crystal  symmetry  functional  enthalpy of formation [eV/atom]
Ag$_{12}$Sn$_{2}$BiAs (silver tin bismuth arsenide)  I4/mmm  GGA-PBEsol  0.02